Rb2CdF2Cl2 in #123 by LDA -> cell volume per atom 25 Å^3/atom
Ba3ZrTi2S9 in #99 by PBEsol -> cell volume per atom 23 Å^3/atom
TaMoC2 in #123 by PET-OMat-S (machine-learned potential) -> cell volume per atom 11 Å^3/atom
Cu3Fe3SSe5 in #156, under biaxial strain of +1% in the (0001) plane by rev-vdW-DF2 -> cell volume per atom 19 Å^3/atom